Calculated properties

When Rb2SnPbAsBi [Cm] is calculated with HSE06 hybrid DFT, the E − E(P3m1 order, 0% unlike pairs) is 2.380 meV/atom.